Calculated properties

* amorphous In-Ga-Zn oxide (In:Ga:Zn = 4:2:3), nearest metal to an H on metal at interstitial H (charge -1): LAK ΔSCF on r2SCAN geometries (remark: not checked against measurements; a learned potential made the glass; some sites include a lasting rearrangement of the glass; most sites probably have a lower form) scatter (1σ) of the core-level In 3d binding-energy shift (over 14 sites where that is In) 0.21 eV, scatter (1σ) of the core-level Zn 2p binding-energy shift (over 7 sites where that is Zn) 0.19 eV
* Ni4Au2Si7 (C2/m), r2SCAN structure, axes b < c < a: PBEsol + Boltzmann transport with a constant mean free path (remark: the same calculation in r2SCAN missed its lab check; so anisotropic that a polycrystal's value can lie far from the mean) ordinary weak-field Hall coefficient at 295 K (negative if electron-like) (averaged over directions) 7.22 ×10⁻¹⁰ m³/C
* amorphous SiO2 with 1.4 free OH per nm², etch step (*O)3Si(OH) + HF(g) + HF(g) → (*O)3SiF + HF(g) + H2O(g) (HF replacing OH, with a second HF as the proton's relay), at the Si that starts bonded to O at 1.62, O at 1.64, O at 1.64 and O at 1.66 Å, whose 1.62 Å bond breaks, 1.45 nm² cell: rev-vdW-DF2//r2SCAN+rVV10 (remark: not checked against measurements; one patch of a glass that a learned potential made; one site of one small amorphous model; other bonds change too; the surface is metastable, as it has a lower form) reaction energy (from the separated reactants to the separated products) -0.38 eV, reaction energy (from the separated reactants to the adsorbed products, before desorption) -1.11 eV, desorption energy of both gaseous products 0.73 eV
* ion-pair production in the gas phase (e + ZrH2F → ZrH2⁺ + F⁻ + e): r2SCAN-D4//ωB97X-D3(BJ) (remark: not checked against measurements) thermochemical threshold energy at 0 K 10.72 eV
* Si(100)-(2×1):H with one H per dimer atom, reaction Si-H* + SiCl4 → Si-SiCl3* + HCl, supercell area of 1.18 nm²: HSE06-D3(BJ)//r2SCAN+rVV10 (remark: r2SCAN+rVV10 missed its lab check on barriers; other bonds change too) activation barrier (from the adsorbed state) 1.98 eV, transition-state energy (relative to the separated reactants) 1.53 eV, largest barrier from a minimum on the path itself 2.07 eV
* elemental ruthenium (Ru) (P6_3/mmc, hexagonal), isolated 1.35 nm thick (11-20) slab, 10-layer slab: RPBE on rescaled r2SCAN geometries (remark: functionals differ widely on its moments) largest atomic magnetic moment 0.50 μB, lowest atomic magnetic moment (negative if opposed to the largest) 0.00 μB, net sum of the atomic magnetic moments (per 20-atom cell) 2.04 μB
* S at the Σ5 (210)[001] symmetric tilt grain boundary in fcc Ir, substituting for Ir, 6.05 solute atoms per nm²: PBEsol + Landauer transport (remark: the same calculation in r2SCAN missed its lab check on pure metals' clean boundaries; may not be converged) specific resistance added to the clean boundary's 0.418 fΩ m², specific resistance 0.866 fΩ m², mean electron reflection probability 64.2 %, Landauer conductance per area 0.7406 ×10¹⁵ S/m²
* 25% Zr-substituted polar orthorhombic HfO2 (Pca21) with layer-by-layer dopant filling of adjacent cation planes normal to b, fully relaxed Hf24Zr8O64 supercell: PBEsol lattice constant a 5.235 Å, lattice constant b 5.026 Å, lattice constant c 5.049 Å
* V_O defect in the interface region of a-Al2O3 on a-InGaZnO4, 1.6 Å into the amorphous InGaZnO4 from interface 2, total charge +2, reaction: H in the O vacancy + H on a nearby anion → the vacancy + H2: HSE06 (remark: one path at one site in one model; the products have a lower arrangement; not checked against measurements) reverse barrier 0.22 eV
* amorphous InGaZnO4 (cooled at 270 K/ps), O atom (bonded to 1 In and 2 Ga; 3.22 Å from the defect) (the higher in coupling of 2 such) at interstitial H (charge -1; as H on metal; nearest metals Zn at 1.7 Å, In at 1.9 Å, Ga at 2.9 Å, In at 3.1 Å and Ga at 3.5 Å): r2SCAN (remark: such values missed their lab check; a learned potential made the glass; usually not the lowest form at this charge; includes a lasting rearrangement of the glass) quadrupole coupling C_Q of ¹⁷O 4.98 MHz, field-gradient asymmetry η 0.74
* Ta solute at the Σ13 (510)/[001] symmetrical tilt grain boundary of bcc Mo, 0.76 nm² per solute atom: r2SCAN (remark: this method missed its lab check) segregation energy from a substitutional site in bulk Mo (negative if bound) (most stable site) -0.35 eV
* one Si atom on free-standing graphene with a single C vacancy: rev-vdW-DF2 on r2SCAN+rVV10 geometries (remark: r2SCAN+rVV10 missed the one such barrier measured; partly strain, at r2SCAN+rVV10's lattice constant) energy relative to the free atom (at the transition state for passing through) -7.50 eV
* C_Se substitutional impurity in unsupported Janus monolayer WSSe with 2H structure: dielectric-dependent range-separated hybrid r2SCAN most stable charge with Fermi level in mid gap 0.00 e, highest stable charge 0.00 e, lowest stable charge -1 e
* reaction of the HF2⁻ anion with Sc(OH)2(H2O)–OSc(OH)2(H2O) (model compound for Sc2O3) that cleaves the Sc–O linkage in water, explicit solvation by 3 further H2O, 1 mol dm⁻³ etchant, mechanism in which the metal first coordinates the new ligand: ωB97M-V/SMD//B3LYP-D4 (remark: this method missed its lab check; the metal has fewer neighbors than in many solids, so may react far more easily than its film; the metal may hold too few waters; ωB97M-V's barriers on metals are below measured ones; forms with a further bridge, which can be much lower, were left out) Gibbs energy barrier at 25 °C (largest rise from the reactants or any minimum reached first) 54.2 kJ/mol, log10 of the Eyring rate per bond in s⁻¹ (25 °C, 1 mol/L of etchant) 3.3
* clean NiSi(010) (Pnma setting, b the shortest axis), intact adsorbed WOCl4, θ = 0.89 nm⁻²: r2SCAN on r2SCAN+rVV10 geometries (remark: the thin slab distorts; the surface is metastable, as it has a lower form; at best metastable, as a reacted form is lower) work function with the adsorbate 5.37 eV
* a-Al2O3 with an OH site density of 7.2 sites/nm², MoO2Cl2 adsorbed on a full inhibitor layer of (diethylamino)trimethylsilane (bound by SiMe3(NEt2) + H* → SiC3H9* + C4H11N; 2.7 per nm²), less one molecule per cell,, surface cell area 1.11 nm², p = 10 Pa: transition-state theory on rev-vdW-DF2//r2SCAN+rVV10 (remark: not checked against measurements; one patch of a glass that a learned potential made; the slab has a lower form; with estimated vibrations) log10 of the equilibrium fractional coverage by the intact molecule, ignoring reactions (400 °C) -6.6
* gaseous Ta(NMe2)⁻, quartet, anion of: (dimethylamido)tantalum: ωB97X-D3(BJ) Hirshfeld charge on the Ta atom -0.61 e, Hirshfeld charge on the dimethylamido ligand -0.39 e, Hirshfeld spin population on the Ta atom 2.90, Hirshfeld spin population on the dimethylamido ligand 0.10
* the gas-phase dissociative electron attachment e⁻ + LaCl2(NMe2) → LaCl(NMe2)⁻ + Cl: CCSD(T)//ωB97X-D3(BJ) (remark: not checked against measurements) thermochemical threshold energy at 0 K 4.26 eV
* amorphous InGaZnO_x (In/Ga/Zn molar ratio 3/1/2), In atom (bonded to 6 O; to 5 O without the defect; 2.59 Å from the defect) at interstitial H (charge -1; as a hydroxyl; nearest metals In at 2.6 Å, In at 2.6 Å, Ga at 2.7 Å, Zn at 2.8 Å and In at 3.1 Å): LAK on r2SCAN geometries (remark: such values missed their lab check, which had only other elements; a learned potential made the glass; it may ionize in a larger cell; metals trap two of the electrons, and in HSE06 such forms are almost never as stable as charge +1) quadrupole coupling C_Q of ¹¹⁵In 125 MHz
* neodymium-doped ZrO2 in the polar Pca2_1 phase, Nd on 6.25% of cation sites with compensating V_O on 1.56% of O sites, (111) film, 0% epitaxial strain, one Zr30Nd2O63 SQS supercell: r2SCAN+rVV10 (remark: not checked against measurements) lattice constant a 5.290 Å, lattice constant b 5.085 Å, lattice constant c 5.127 Å
* a-Si2N2O with coverages of 1.7 nm⁻² for NH2, 3.4 nm⁻² for OH and 3.4 nm⁻² for NH, etch step (*NH)(*O)SiF2 + HCl(g) → (*O)SiClF2···*NH2 (HCl adding across the Si-N back bond; once the site has reacted with 1 HF), Si site with initial bond lengths Si–F 1.58 and 1.60 Å, Si–O 1.62 Å, Si–N 1.68 Å, 1.18 nm² cell: HSE06-D3(BJ)//r2SCAN+rVV10 (remark: one patch of a glass that a learned potential made; one site of one small amorphous model; the surface is metastable, as it has a lower form) theoretical gap of the thin slab with its surface states (before the step) 5.14 eV, highest occupied level of the slab (before the step, relative to vacuum) -6.16 eV, lowest unoccupied level of the slab (before the step, relative to vacuum) -1.03 eV
* amorphous Si3N4 with 4.3×10¹⁴ cm⁻² NH2 and 4.3×10¹⁴ cm⁻² NH, reaction MoOF4 → MoOF3* + F*, supercell area of 1.16 nm²: r2SCAN+rVV10 (remark: not checked against measurements; its edge-sharing tetrahedra may be unusually reactive; one patch of a glass that a learned potential made; other bonds change too; the slab has a lower form) reaction energy (from the separated reactants to the adsorbed products) -2.10 eV
* ligand dissociation Sc(CH3C(O)CHC(CH2)O)* → Sc* + CH3C(O)CHC(CH2)O* on the mixed Al/Sc-terminated (111) face of Al3Sc: r2SCAN+rVV10//rev-vdW-DF2 (remark: the same calculation in rev-vdW-DF2 missed its lab check; the saddle has no imaginary mode on a rigid slab; DFT didn't follow the whole path) activation barrier from the adsorbed reactant 2.03 eV
* bcc Mo(110) / 7.5 C atoms per nm² / CsCl-type NiAl(110) junction, listed bottom to top, common cell with 9:6 surface unit cells, peak strain 2.5%, successive crystals' close-packed directions rotated 16°: r2SCAN + Landauer transport (remark: this method missed its lab check on sharp joins of pure metals; an idealized interface) specific resistance 1.40 fΩ m², mean electron reflection probability (incident from the lower Mo) 61.4 %, mean electron reflection probability (incident from the upper NiAl) 59.3 %, Landauer conductance per area 0.4297 ×10¹⁵ S/m²